DFT-HSE06 gives LiCl·H$_{2}$O [#63] a calculated least direct gap of 7.04 eV.
DFT-HSE06 gives Ag$_{4}$As$_{2}$O$_{5}$ [#52] a calculated least direct gap of 3.20 eV.
DFT-HSE06 gives RbKS [F-43m] a calculated least direct gap of 3.46 eV and a calculated band gap with spin-orbit coupling of 3.12 eV.
DFT-HSE06 gives Ba2SrThTe7 [Imm2] a calculated least direct gap of 0.71 eV, a density of 5.93 g/cm³ and an energy above competing phases of 44 meV/atom.
DFT-HSE06 predicts that BaAlBO$_{4}$ [#8] has a calculated least direct gap of 6.16 eV.
DFT-HSE06 gives Ag$_{4}$(SO$_{4}$)Te [#198] a calculated least direct gap of 1.89 eV.
DFT-HSE06 predicts that ordered Ba$_{0.25}$Sr$_{0.75}$SiO$_{3}$ [#5] has a calculated least direct gap of 6.32 eV and a calculated band gap with spin-orbit coupling of 6.32 eV.
DFT-HSE06 gives Rb$_{3}$Te$_{2}$S [#189] a calculated least direct gap of 1.74 eV.
DFT-HSE06 predicts that BiNiO4 [I41md] has a calculated least direct gap of 1.54 eV, a density of 7.89 g/cm³ and an energy above competing phases of 185 meV/atom.
DFT-HSE06 gives Cs$_{3}$YF$_{6}$ (cesium yttrium fluoride) [#139] a calculated least direct gap of 7.32 eV.
DFT-HSE06 predicts that CaInO$_{2}$Cl [#12] has a calculated least direct gap of 4.63 eV and a calculated band gap with spin-orbit coupling of 4.35 eV.
DFT-HSE06 gives Gd$_{3}$ScO$_{6}$ (gadolinium scandium oxide) [#206] a calculated least direct gap of 4.93 eV, a density of 6.91 g/cm³ and an energy above competing phases of 44 meV/atom.
DFT-HSE06 gives triclinic NdBO$_{3}$ (remark: 4f levels left out) a calculated least direct gap of 6.97 eV.
DFT-HSE06 predicts that InGeS$_{3}$ [#162] has a calculated least direct gap of 2.65 eV.
DFT-HSE06 gives monoclinic AlNbO$_{4}$ a calculated least direct gap of 5.37 eV and a calculated band gap with spin-orbit coupling of 5.12 eV.
DFT-HSE06 gives Rb$_{3}$AuGe$_{4}$ (rubidium gold germanide) [#59] a calculated least direct gap of 1.50 eV.